DFT results

crystal  case  method  remark  eigenvalue of the ¹³⁹La hyperfine interaction tensor with the smallest absolute value [MHz]  middle eigenvalue of the ¹³⁹La hyperfine interaction tensor (ordered by absolute value) [MHz]  principal ¹³⁹La hyperfine coupling of largest magnitude [MHz]
A-type La₂O₃  substitutional Y impurity at the La site neighboring a substitutional Sr impurity at the La site, charge 0, spin 1/2, about C1 symmetry, nucleus: La with 7 O at 2.37 to 2.76 Å, 4.42 Å from the atom with the most spin  hybrid DFT (HSE06)  a lower, rearranged state exists; the isotropic part lacks core polarization  1.38  1.68  20.0